Calculated properties

Formula & Space group & Case & Method & Result \\
\hline
SrPtSi & P213 & (001) surface, 9.8 Å film & PBE & mean NN distance 2.590 Å; film thickness t from the outermost nuclear positions 8.413 Å; shortest interatomic distance 2.297 Å \\
CdHgTe$_{2}$(11$\bar{2}$0) surface & P3m1 & 11.5 Å film & r²SCAN & mean NN distance 2.798 Å; film thickness t from the outermost nuclear positions 9.661 Å; shortest interatomic distance 2.758 Å \\
rutile CrO$_{2}$(1 0 0) surface & P4$_{2}$/mnm & 11.0 Å film & PBEsol & mean NN distance 1.838 Å; film thickness t from the outermost nuclear positions 10.62 Å; shortest interatomic distance 1.757 Å \\
BrCdI & P3m1 & ultrathin sheet, 1 layer & PBE+D3(BJ) & mean NN distance 2.884 Å; thickness between the outermost atoms 3.321 Å; unit-cell parameter a 4.131 Å \\